[r²SCAN+SOC] NaBC4N4 (space group Fd-3m): VB spin splitting = 0.00 meV, valence-band linear Rashba/Dresselhaus spin-splitting coefficient = 0.00 eV Å, split-off gap in the conduction band = 0.010 eV, energy separation of the spin-split conduction bands = 0.00 meV, linear spin-splitting coefficient of the conduction band = 0.00 eV Å
[r²SCAN] AgBi2InS5 (space group Cmc21, orthorhombic): energy above the hull (EAH) = 46 meV per atom, cohesive energy = 3.18 eV atom⁻¹, volumetric mass density = 6.03 g/cm³, formation energy with SOC = -0.383 eV atom⁻¹
[r²SCAN] Eu3RuO7 (space group Cmcm, orthorhombic): B/G ratio = 1.82, longitudinal wave velocity = 5.55 km/s, S-wave velocity V_S = 3.12 km/s, Debye sound velocity v_D = 3.47 km/s, θ_Debye = 438 K, minimum lattice thermal conductivity = 1.2 W/m-K
[r²SCAN] Mn2PdTe4 (space group C2/m): mean Bader atomic volume of manganese = 12.9 Å3, mean Bader atomic volume of palladium = 18.5 Å3, mean Bader atomic volume of tellurium = 32.0 Å3